DFT results

r²SCAN run on PdCu4Cd4In (space group R3m), (10-17) facet finished: γ_surf = 1.1 J/m²
r²SCAN run on In7GaSe8 (space group R3m), (01-18) facet (remark: may be polar) finished: γ_surf = 0.4 J/m²